DFT results

Crystal, Space group, Case, Method, Density of states within about 0.4 eV of the Fermi energy [states/eV per atom]
PtCu8, I4/mmm, "neutral Cu vacancy (next to 11 Cu and 1 Pt), 27-atom cell", PBEsol, 0.331
orthorhombic Hf₂Cu₃Ga, "Fmmm, #69", "Ag incorporated on the Cu sublattice (site 1 of 2), 8.33% Ag-doped", r2SCAN, 0.638